First-principles data

compound, case, functional, remark, instantaneous depth of the bombarding particle 82.7 fs into the trajectory [angstrom], instantaneous depth of the bombarding particle 123.3 fs into the trajectory [angstrom], instantaneous depth of the bombarding particle 164 fs into the trajectory [angstrom], instantaneous depth of the bombarding particle 205.1 fs into the trajectory [angstrom], instantaneous depth of the bombarding particle 245.4 fs into the trajectory [angstrom]
"Si(111), with one OH on each top Si atom", "one impact of a neutral 25 eV Ar atom, incident along the normal, aimed at a point 0.1 Å from the highest Si atom, on a line that passes 0.70 Å from H 2.1 Å above the top and 0.18 Å from O 1.7 Å above the top, slab at 0 K, depths below the host's highest atom, negative above it", r²SCAN molecular dynamics, "one trajectory, not a mean", -2.81, -3.08, -3.46, -3.95, -4.48